Within DFT (r2SCAN), Sr₂Ir₃CuAs₄ (space group P-4m2) is found to have a mean Bader basin volume (Sr) of 17.2 Å³, a mean Bader basin volume (Ir) of 22.1 Å³, a mean Bader basin volume (Cu) of 14.3 Å³ and a mean Bader basin volume (As) of 18.6 Å³.

Ag₃NbSe₄ (space group P-43m) was studied in r2SCAN+rVV10, where its mean Bader basin volume (Ag) equals 23.3 Å³, its mean Bader basin volume (Nb) equals 14.9 Å³ and its mean Bader basin volume (Se) equals 35.1 Å³.

Within r2SCAN+U, SrCo(SO₄)₂ (space group R-3) is found to have a mean Bader basin volume (Sr) of 16.9 Å³, a mean Bader basin volume (Co) of 9.2 Å³, a mean Bader basin volume (S) of 3.4 Å³ and a mean Bader basin volume (O) of 13.5 Å³.

Within r2SCAN+rVV10, RaPb3Se4 (space group Cmmm) is found to have a mean Bader basin volume (Ra) of 30.4 Å³, a mean Bader basin volume (Pb) of 26.9 Å³ and a mean Bader basin volume (Se) of 35.1 Å³.